{"compound": "CaMgAgGe2", "space_group": "I-4m2, tetragonal", "method": "r²SCAN", "Ca-3d N(E_F) per eV per Ca atom": 0.15, "Ag-4d N(E_F) per eV per Ag atom": 0.050, "Ge-4s N(E_F) per eV per Ge atom": 0.023, "Ge-4p N(E_F) per eV per Ge atom": 0.30}
{"compound": "SmMo2SbO9", "space_group": "C2/c, monoclinic", "method": "r²SCAN", "C46 [GPa]": 0.8}